First-principles data

Ti-doped tetragonal ZrO₂ (P42/nmc) with 6.25% of the cation sites substituted, -3% biaxial strain relative to the polar phase's (111) plane, lowest-energy orientation for this phase, one Zr₃₀Ti₂O₆₄ SQS cell; r²SCAN+rVV10 (remark: the tetragonal cell is distorted, and is tetragonal only on average); mean atomic charge of Ti from Bader analysis: 2.34 e; mean atomic charge of Zr from Bader analysis: 2.69 e; mean atomic charge of O from Bader analysis: -1.33 e